ordered Sr0.25Ca0.75Si2 [C222], -3.6% uniaxial strain along [010] by PET-OMat-S (machine-learned potential) -> volume 21.2 Å³ per atom
Fe2PBi [P-6m2], at 5 GPa by GGA-PBEsol -> net magnetic moment 0.47 μB per atom
HfV3Se8 [P1], on the lattice of HfZr3Se8 by GGA-PBEsol -> mean distance to the nearest neighbour 2.553 Å, mean distance from the V site to its 7 nearest neighbours 2.665 Å
Zn4SnSiO8 [I-4], on the lattice of Zn4GeSiO8 by GGA-PBE -> mean electron effective mass 0.27 electron masses
ScGaO3 [R3c], -3% uniaxial strain along [0001], other dimensions held by GLLB-SC -> mean electron effective mass 0.51 electron masses
ordered Cs0.5Li1.5S [P-3m1], +2% biaxial strain in the (0001) plane, other dimensions held by GGA-PBE -> mean electron effective mass 0.45 electron masses
Ba2PbSnCl8 [P4mm] by PET-MAD-S 1.6+D3(BJ) (machine-learned potential) (remark: without LO-TO splitting) -> highest zone-center phonon frequency 290 cm⁻¹
VAsBr, sheet by GGA-PBEsol -> net magnetic moment 0.33 μB per atom
Ni6In2BiSb [Pmm2], +0.5% biaxial strain in the (100) plane by r2SCAN meta-GGA -> longest distance from Sb to its first shell of neighbours 2.720 Å, strain normal to the (100) plane -0.491 %
HfTiVN3 [P3m1] by DFT-LDA -> formation energy -1.90 eV per atom
Zr2CuSe4 [Fd-3m], +0.5% biaxial strain in the (110) plane by GGA-PBEsol -> density 5.918 g/cm³, mean distance to the nearest neighbour 2.450 Å, shortest distance from Se to its first shell of neighbours 2.353 Å, longest distance from Se to its first shell of neighbours 2.354 Å, strain normal to the (110) plane -0.573 %
SnGe2N4 [Pm], -1.5% uniaxial strain along [100] by GGA-PBE -> volume 13.9 Å³ per atom
skutterudite LaRu4As12 by PET-OMAD-S (machine-learned potential) -> formation energy -0.49 eV per atom
Ti2PtNiGe2 [P-4m2] by r²SCANh -> calculated smallest direct gap 1.194 eV
CdZn2Ga2O6 [R3m] by r2SCAN meta-GGA -> mean electron effective mass 0.19 electron masses
W3MoSe8 [P-6m2], on the lattice of W3MoS8 by r²SCAN+rVV10 -> mean electron effective mass 0.38 electron masses